Simulation summary

| crystal | space group | case | functional | remark | ionization energy [eV] |
|---|---|---|---|---|---|
| rock-salt AgF | Fm-3m | (001) surface, 4.9 Å film | GGA-PBEsol | - | 5.84 |
| Hf₂PtSe₄Te₂ | Cm | ultrathin sheet, 1 layer | SCAN | doubtful | 4.88 |